| Compound | Symmetry | System | Theory | Result |
|---|---|---|---|---|
| MoTeS | P-3m1 | - | r²SCAN's bands fitted to HSE06's (with spin-orbit coupling) | band gap of the bands used, in HSE06 with spin-orbit coupling 0.52 eV |
| Ba2ZnSe3 | Pnma | - | r²SCAN's bands fitted to HSE06's (with spin-orbit coupling) | band gap of the bands used, in HSE06 with spin-orbit coupling 2.48 eV |
| AlTi4N3 | P63/mmc | - | DFT (r2SCAN) | width of the hyperbolic range of photon energy 0.00 eV; chroma C* 10; lightness L* 84; redness a* -1; yellowness b* 10; least plasma energy over polarisations 1.66 eV |
| BeZnSi2P4 | I-42m | temperature: 600, bands: hse06, carriers: electrons, doping: 19 | phonons at Γ and the response to a field (r²SCAN) | static permittivity, as AMSET was given it 10.5; polar phonon's effective energy 55 meV |